{"formula": "4H-silicon carbide", "case": "O interstitial defect next to P incorporated on the Si sublattice (O(i)–P(Si)), 4H host, h site of the Si sublattice, 0 charge state, spin-1/2, near-Cs symmetry", "xc": "PBEsol on HSE06 geometries", "remark": "this charge is never the stable one", "summed spin population Σρ(C) [electrons]": 0.35, "summed spin population Σρ(O) [electrons]": 0.02, "summed spin population Σρ(P) [electrons]": 0.26, "summed spin population Σρ(Si) [electrons]": 0.38}